Q: What does OFR2 give for Co in Fm-3m?
A: The net magnetic moment μ is 1.7 μB per atom.
In the lab, it shows a saturation moment per atom of 1.7 μB (fcc, bulk phase value).

Q: What does r²SCAN+rVV10 give for tetragonal Ta2 Te1 in P4/nmm, #129?
A: The net magnetic moment μ is 0.0 μB per atom.